| compound | space group | system | method | remark | result |
|---|---|---|---|---|---|
| cubic diamond (C) | - | substitutional Na, defect conc. 1E20/cm3, q = +1, 2 unpaired e⁻, excl. free-carrier scattering | HSE06 (partly with r²SCAN force constants) + T-matrix and Boltzmann transport | the same calculation in r2SCAN missed its lab check on dopants that give free carriers; leaves out scattering by the defect's spin or reorientation; rough, as its spin state depends on the k-points | mean phonon-defect scattering rate at 4 THz (force-constant perturbation only) 2.1 ns⁻¹; mean phonon-defect scattering rate at 6 THz (force-constant perturbation only) 30 ns⁻¹; mean phonon-defect scattering rate at 8 THz (force-constant perturbation only) 700 ns⁻¹; mean phonon-defect scattering rate at 12 THz (force-constant perturbation only) 67 ns⁻¹; mean phonon-defect scattering rate at 16 THz (force-constant perturbation only) 140 ns⁻¹; mean phonon-defect scattering rate at 24 THz (force-constant perturbation only) 130 ns⁻¹ |
| gaseous Ti(OEt)⁻ | - | triplet, anion of: ethoxotitanium | ωB97M-V//ωB97X-D3(BJ) | the singlet is spin-contaminated, so the true gap is probably about twice this | singlet–triplet electronic energy gap (E_S − E_T) 0.40 eV |
| α-quartz SiO2 | P3221, No. 154 | Ge-for-Si substitution neighboring a Ge-for-Si substitution, charge -1, spin 1/2, about C1 symmetry, nucleus: Ge with 4 O at 1.72 to 1.75 Å, part of the defect, 2.87 Å from the atom with the most spin | PBEsol on HSE06 geometries | this charge is never the stable one | germanium-73 quadrupole coupling constant (QCC) 36.6 MHz; integrated spin magnetization in the atom's Voronoi volume 0.029 electrons |
| w-Ga0.75Sc0.25N:Gd with Gd at 16.7% of cation sites | - | zero stress, one Ga28Sc12Gd8N48 special quasirandom structure (SQS) | r²SCAN+rVV10 | not checked against measurements | unit-cell dimension a 3.395 Å; c lattice parameter 5.228 Å |
| slab model of the orthorhombic Pca21 Hf0.5Zr0.5O2 (100) surface (free-standing, 6 cation layers) | - | P ∥ c, alternating Hf/Zr planes, 3 H2O(ads)/26 Å² on each face | r²SCAN+rVV10 | not checked against measurements; some molecules are loosely bound and turn easily; sensitive to the arrangement of H | vacuum level step across the film (positive-polarization side minus negative-polarization side) -1.30 eV; ionisation potential shift relative to the clean slab (measured from the bulk valence band maximum, averaged over the two faces) -1.98 eV |
| amorphous InGaZnO4 with 6.9 OH groups/nm² | - | C atom (in CH3; bonded to 3 H, and to Ga of the surface) of reacted GaMe3 (split into C2H6Ga (on O) and CH3 (on Ga)), surface coverage 0.86 nm⁻² | HSE06 ΔSCF on r²SCAN+rVV10 geometries | not checked against measurements; one small patch, and a learned potential made the glass; the surface is metastable, as it has a lower form; other products may be lower | ΔBE(C 1s) vs. C bonded to 3 H and Ga in GaMe3(g) -1.19 eV |
| ordered Mg0.75Hg0.25 | R32, No. 155 | r2SCAN-relaxed structure | r²SCAN + spin-orbit coupling | - | a-axis ρ₀λ figure of merit in the constant-mean-free-path approximation 19.1 ×10⁻¹⁶ Ω m²; ρλ along the c axis at constant λ 19.6 ×10⁻¹⁶ Ω m²; resistivity × mean free path (constant MFP, based on direction-averaged conductivity) 19.3 ×10⁻¹⁶ Ω m² |
| isolated Ca⁰–Te⁰ atom pair | - | classical trajectories on the repulsive branch of the lowest potential curve found, at the stated c.m. energy | scalar-relativistic CCSD(T) | not checked against measurements | elastic momentum-transfer cross section Q_m at 100 eV 4.98 Å²; elastic momentum-transfer cross section Q_m at 300 eV 2.92 Å²; elastic momentum-transfer cross section Q_m at 1000 eV 1.46 Å²; elastic momentum-transfer cross section Q_m at 3000 eV 0.724 Å² |
| (O2)_i in amorphous In–Ga–Zn–O (In:Ga:Zn = 1:1:2) | - | site: beside a void, species at charge 0: triplet O2, metal bonds: none for one O and Zn at 2.46 Å for the other, Fermi level: CBM, reference: O2 gas | DFT-HSE06 | a learned potential made the glass; not checked against measurements, and a related check on crystals missed; without dispersion; one site in one model | formation energy of the defect in the 0 charge state 0.75 eV; formation energy of the defect in the -1 charge state 0.37 eV; formation energy of the defect in the -2 charge state 0.03 eV |
| Si–O bond scission in Si(CH3)(OH)2–OSiH3 (low-k SiCOH cluster model) by HF together with H3O⁺ in water | - | with 3 extra water molecules treated explicitly, 1 mol L⁻¹ preassembled etchant, via an associative pathway | ωB97M-V/SMD//B3LYP-D4 | this method missed its lab check | electronic energy of the reactant complex relative to the isolated reactants -41.1 kJ/mol; relative electronic energy of TS1 (Si–F formation and 3 H transfers, separated reactants taken as zero) 0.4 kJ/mol; electronic energy of the first intermediate (adduct) relative to the separated reactants -52.8 kJ/mol; electronic energy of TS2 (H transfer) relative to the separated reactants -13.1 kJ/mol; ΔE_el(separated reactants → adduct IM2) -22.8 kJ/mol; E_elec of the Si–O cleavage/H-transfer transition state TS3 relative to the sum of the isolated reactant energies -22.0 kJ/mol |
| anatase TiO2 co-doped with 1 Y and 1 Sb on Ti sites per 8 formula units | - | minimum-energy arrangement among those tried, cell and ions relaxed to zero stress, Cm, a ≤ b along the undistorted anatase axes, single-domain state, fixed cell, 0 K | DFT (LDA) | the same calculation in r2SCAN+rVV10 missed its lab check; functionals disagree on whether it's polar; the cell is polar, so this may be a frozen ferroelectric's response | lowest principal static dielectric constant 19.3; intermediate principal component of the diagonalized static dielectric tensor 32.1; highest principal value of the static permittivity tensor 92.6 |
| Si–O bond-breaking reaction between HF and Si(OH)F2-OH with participation of H3O⁺ under aqueous conditions | - | associative mechanism, not the lowest pathway located, 3 additional explicit waters, preformed etchant complex at 1 mol/L | PBE0-D3(BJ)/SMD//B3LYP-D4 | this method missed its lab check | activation free energy at 25 °C (largest rise from the reactants or any earlier minimum) 52.6 kJ/mol |
| Br-adsorbed Cu(100) (θ = 11.8 Br/nm², initially adsorbate-free surface) | - | removal of one surface atom as CuBr2(g), surface area of 1.01 nm² per cell | rev-vdW-DF2//r²SCAN+rVV10 | not checked against measurements; a rebuilt layer, which a real surface needn't reach; an upper bound | lowest-energy removal cost among the sites examined, any ligands taken off the surface 1.66 eV |
| (Ca, Zr)-codoped w-Al0.75Sc0.25N with Ca on 2.08% and Zr on 2.08% of cation sites | - | zero stress, one Al34Sc12ZrCaN48 special quasirandom structure (SQS) | DFT (LDA) | - | c-axis longitudinal acoustic velocity with piezoelectric stiffening 8.88 km/s |
| indium-doped Al0.67Sc0.33N, hexagonal BN-like polymorph with planarity enforced, 12.5% cation-site doping | - | zero stress, one Al26Sc16In6N48 special quasirandom structure (SQS) | r²SCAN+rVV10 | - | effective coordination number of aluminum 4.4; average bond distance of Al to its bonded neighbors 1.979 Å; effective coordination number of scandium 4.8; average bond distance of Sc to its bonded neighbors 2.125 Å; effective coordination number of indium 4.9; average bond distance of In to its bonded neighbors 2.184 Å |
| RuAl | Pm-3m, No. 221 | free-standing 3.01 nm thick (111) film, thickness 35 atomic layers, two Al-terminated surfaces, T = 300 K, I ∥ [1-21] | PBEsol + non-self-consistent spin-orbit coupling on rescaled r²SCAN geometries | not checked against measurements | ballistic electrical conductance per unit transverse length 33.2 G₀/nm; area-specific ballistic conductance G_bal/A 0.855 ×10¹⁵ S/m²; ballistic conductance per unit area relative to bulk 0.638; electrical conductivity normalized to the bulk value for the same constant relaxation time 0.406 |
| substitutional Cl on the Al site at the Al3Sc(111)/Ru(0001) coincidence interface | - | one solute atom per 0.87 nm², with Ru strained 2.7% and 2.7% to fit a 3:13 surface-cell match at 16.1° rotation | DFT-r2SCAN | this method missed its lab check; an idealized interface, with no sites tried inside the Ru; the two sides sheared, so it depends on the coverage; the conductor would break within itself first | change in ideal work of separation per segregant atom, Rice-Wang thermodynamic model, segregant on the Al3Sc fracture surface (negative if embrittling) -2.27 eV; change in work of separation per unit area, solute on the Al3Sc fracture surface -0.42 J/m^2 |
| reaction Ta(N(CH3)2)2(NH)* + H* → Ta(N(CH3)2)(NH)* + HN(CH3)2* on N-terminated ε-TaN(10-11) | - | - | harmonic transition-state theory on rev-vdW-DF2 | this method missed its lab check on barriers; the saddle is only one stage's, and another may be higher; DFT didn't follow the whole path | log10 of the forward rate constant in s⁻¹ at 200 °C, per site at unit coverages -13.3; log10 of the forward rate constant in s⁻¹ at 300 °C, per site at unit coverages -8.5; log10 of the forward rate constant in s⁻¹ at 400 °C, per site at unit coverages -5.2; log10 of the backward rate constant in site⁻¹ s⁻¹ at 300 °C and unit coverages 3.3 |
| 4H-SiC | - | As-for-Si substitution neighboring a missing C atom, 4H polytype, charge -1, on the C site with 4 Si at 1.89 Å and the Si site with 4 C at 1.89 to 1.90 Å, atom: As with 3 C at 1.99 to 2.00 Å, part of the defect | PBEsol ΔSCF on r²SCAN geometries | such values missed their lab check | ΔE_B(As 3d) relative to As_Si (q = +1) -2.06 eV |
| a free-standing (100) film of 5 cation layers cut from non-polar orthorhombic (Pbcn) HfO2 | - | indexed on a 4.9 × 5.7 × 5.2 Å cell, bare | r²SCAN+rVV10 | not checked against measurements | diagonal component of the surface stress tensor along the 5.20 Å cell edge (tension positive) -3.99 N/m; diagonal component of the surface stress tensor perpendicular to the 5.20 Å lattice vector (tension taken as positive) -0.74 N/m; magnitude of the surface stress f_xy (x along the 5.20 Å cell edge) 0.00 N/m |
| 2H-MoSe2 | - | As in an interstitial position, atoms exchanged with reservoirs of the pure elements | rev-vdW-DF2 with HSE06 band edges | a lower state may be missing; not checked against measurements | defect formation energy at mid-gap 3.57 eV; favored charge state for the Fermi level at the gap center -1 e |
| bare W(110) | - | Mo(CO)6 adsorbed on a full inhibitor layer of aniline (bound by aniline → C6H6N* + ½ H2; 2.0 per nm²), 1.48 nm² cell | transition-state theory on r²SCAN+rVV10 | not checked against measurements; with estimated vibrations | log10 of the first-order rate constant for molecular desorption in s⁻¹ at 150 °C 11.8 |
| diamond cubic Si | Fd-3m | N on Si's site next to Se on Si's site, charge 0, C3v symmetry, local vibrational mode: the only one, 2-fold degenerate | HSE06 at r²SCAN's lattice | - | harmonic wavenumber for a supercell of 64 lattice sites with single-k-point sampling 669 cm-1 |
| reaction Ru(cyclo[C(CHCH3)CHCHCHCH])(dmpd)* → Ru(dmpd)* + cyclo[C(CHCH3)CHCHCHCH]* on Ru(0001) | - | dmpd: 2,4-dimethylpentadienyl | RPBE//rev-vdW-DF2 | the barrier may be far too high, as the path may not begin at the reactant's lowest pose | E_TS − E_IS, with the adsorbed reactant as initial state 0.28 eV |